Computed values

- YScN2 (space group P4/mmm), -1.5% strain applied along the [100] axis: PET-OMat-S (machine-learned potential) energy difference ΔE with respect to the unstrained lattice 3.023 meV per atom, σ_uniaxial (tensile > 0) -4.884 GPa